DFT results

formula	symmetry	functional	remark	net magnetic moment μ [μ_B/atom]
Sc3CoC4	Immm	r²SCAN	the magnetic order is undecided	0.00
NiCoMn2O6	R3	r²SCAN+U	-	0.10
TbInF4	Cm	r²SCAN	4f moments left out	0.00
K2BaOs4O12	R-3	r²SCAN+rVV10	-	0.00
BaNi4F12	I4/mmm	r²SCAN	-	0.00
MoO2F	P4/mmm	r²SCAN+U	-	0.00
Zr3Nb5Cu4	P4/mmm	r²SCAN	the magnetic order is undecided	0.04
KP3	P1	r²SCAN	-	0.00
Ag2Te5	R-3m	vdW-DF-cx	-	0.00
YZrO3	C2	r²SCAN	-	0.00
LaTaO4	Pna21	r²SCAN	-	0.00
AuSi2P3	Cmc2_1	HSEsol	-	0.00
ZnCrTeO6	P4_2nm	r²SCAN+U	-	0.22
MgPtSn	P-62m	r²SCAN	-	0.00
La2Ga3AlN6	P1	GGA-PBEsol	-	0.00
TeSe	P4/nmm	r²SCAN	-	0.00